Simulation summary

formula	symmetry	system	theory	remark	E_form [eV atom⁻¹]	measured
Sc6As2PSe3	C2/m	-	SG4	-	-1.60	-
Zn₂LaGe₂	C2/m	-	vdW-DF-cx	doubtful: it includes the strain energy of another functional's geometry	-0.48	-
TlKS	P3m1	-	r2SCAN	-	-0.86	-
Ti4IrAu	P4/mmm	-	PET-OMat-S (machine-learned potential)	-	-0.53	-
TaNb3P4O4	Cm	-	HSE06	-	-1.21	-
ordered Tl₂Sb₀.₅As₀.₅Bi	I4̄	-	r2SCAN	-	0.13	-
CsKLi4AsP	Pmm2	-	HSE06	-	-0.62	-
CsRbK2ZnP2	R3m	-	PBEsol	-	-0.37	-
Ga₂IrRhBa	I4̄m2	-	r2SCAN+rVV10+SOC	-	-0.62	-
ordered Ba₀.₂₅Ca₀.₇₅Te	Cmmm	-	r2SCAN	-	-1.94	-
Sn₃Ag₂Ba	P6/mmm	-	LDA	-	-0.33	-
Ga₂Rh₃V	P4/mmm	-	MS2	doubtful: it includes the strain energy of another functional's geometry	-0.64	-
Rh₃CaSiGe	P6̄m2	-	N12	-	-0.84	-
ordered Cs₀.₅Rb₀.₅S	Imm2	-	PBEsol	-	-0.97	-
ZrHf₃CN₃	Immm	-	SCAN+rVV10	doubtful: it includes the strain energy of another functional's geometry	-1.84	-
GaCoIrSc	F4̄3m	-	r2SCAN	-	-0.63	-
Au₈CrZr	P4/m	-	r2SCAN	-	-0.26	-
CaN₆	P2₁/m	-	vdW-DF	-	-0.25	CaN6 (Fddd): formation enthalpy 3.5 kcal/mol, or 0.0217 eV/atom (298 K)
Au2GeSSe2	Cmc21	-	PET-OMat-S (machine-learned potential)	doubtful: it relaxed to a cell whose proportions differ from the given one's by over 8%	-0.18	-
Al₂In₆N₅As₃	Cm	-	r2SCAN	-	-0.24	-
Al₂AgCuO₄	P6̄m2	1/1 superlattice	WC	doubtful: it includes the strain energy of another functional's geometry	-2.10	-
tetragonal AgCsCl₂	-	-	MACE-MPA-0 (machine-learned potential)	-	-1.34	-
Al2HfO5	Cmcm	-	r2SCAN	-	-3.40	-
Cd₂Ba	Fd3̄m	-	MS-PBEl	-	-0.30	-
GeO₂	Pna2₁	-	LDA	-	-1.88	GeO2 (phase not stated): formation enthalpy -551 kJ/mol (298 K)
HfTi2Zn3	P-3m1	-	rev-vdW-DF2	doubtful: it includes the strain energy of another functional's geometry	-0.19	-
Ru₃W₅	Pm	-	r2SCAN	-	0.15	-
In₂SrBa₂	P3̄m1	-	AM05	-	-0.31	-
AlNb2MoW2	C2/m	-	PET-MAD-S 1.6 (machine-learned potential)	-	-0.01	-
ZrTaCN	Pmm2	-	r2SCAN	-	-1.20	-
Ag₂Li₂KNBr₂	R3̄m	-	PET-OMat-S (machine-learned potential)	-	-0.52	-
Pd₃Si₂	P3̄m1	-	SCAN	-	-0.54	-